DFT results

[r²SCAN] AuPd23Sb12Te12 (R3, no. 146): formation energy = -0.4 eV per atom
[vdW-DF-cx] PbS2 (P63mc): formation energy = 0.0 eV per atom
[r²SCAN] Al4CdSb4S (R3m, no. 160): formation energy = -0.4 eV per atom
[r²SCAN+rVV10] K3Ge(OH)S3·H2O (P-1, no. 2): formation energy = -1.3 eV per atom
[r²SCAN] OsSn7Ga16O32 (Cm, no. 8): formation energy = -1.7 eV per atom
[r²SCAN+rVV10] SiTeS (I2_12_12_1, no. 24): formation energy = -0.4 eV per atom
[r²SCAN] AgYTeS (P2_1, no. 4): formation energy = -1.3 eV per atom
[r²SCAN+rVV10] SbS2 (C2/m, no. 12): formation energy = -0.3 eV per atom
[r²SCAN] NiTa2Si2 (C2/m, no. 12): formation energy = -0.7 eV per atom
[r²SCAN] Cd4MgSc3 (I4/mmm, no. 139): formation energy = -0.3 eV per atom
[HSEsol] Cd16Hg8Mg8TeSe31 (Cm, no. 8): formation energy = -0.8 eV per atom
[r²SCAN+rVV10] Zr3Sc (P6_3/mmc, no. 194): formation energy = 0.0 eV per atom
[PBE0] ZnCa7Sr24O32 (R3m, no. 160): formation energy = -2.8 eV per atom
[GGA-PBEsol] CuPt-ordered Ga0.5Al0.5As: formation energy = -0.4 eV per atom
[r²SCAN] Pt2Sc4GeAs (Pm, no. 6): formation energy = -1.2 eV per atom
[r²SCAN] inverse perovskite SnNd3N: formation energy = -1.1 eV per atom
[HSE06+D3] ScGa35Se36 (P3m1): formation energy = -0.7 eV per atom
[r²SCAN+U+rVV10] 4H-MnSrO3 (P6_3/mmc, no. 194): formation energy = -2.6 eV per atom
[r²SCAN] hR24-WB3: formation energy = -0.3 eV per atom
[vdW-DF3-opt2] ordered Zr0.5Ti0.5Te2 (P2/m, no. 10): formation energy = -0.8 eV per atom
[r²SCANh] PdMg15S16 (Im-3m, no. 229): formation energy = -1.6 eV per atom
[r²SCAN] LaMo2O6 (P-31m): formation energy = -2.5 eV per atom
[r²SCAN] Sc5Te8 (C2/m, no. 12): formation energy = -1.4 eV per atom
[r²SCAN] CoY16Se15S16 (P1, no. 1): formation energy = -1.9 eV per atom
[r²SCAN] Cu8Ag (I4/mmm): formation energy = 0.0 eV per atom
[r²SCAN] RhCeSi3 (I4mm, no. 107): formation energy = -0.9 eV per atom
[r²SCAN] CrHf48Mg15N16 (Fmm2, no. 42): formation energy = -0.7 eV per atom
[LDA] Sr2AuGe2 (C2/m): formation energy = -0.7 eV per atom
[r²SCAN+rVV10] SnAgSe2 (R-3m, no. 166): formation energy = -0.4 eV per atom [expt.: SnAgSe2 (Fm-3m): formation enthalpy -124.9 kJ/mol, or -0.3236 eV/atom (298 K, saturated solid solution based on SnAgSe2, extrapolated from 210-310 C, galvanic cell EMF)]
[r²SCAN+rVV10] Sc5S7 (C2/m, no. 12): formation energy = -2.2 eV per atom
[r²SCAN] CrZn3N4 (Pmn2_1, no. 31): formation energy = -0.3 eV per atom
[HSE06+D3] BiGdTe3 (R3m, no. 160): formation energy = -0.9 eV per atom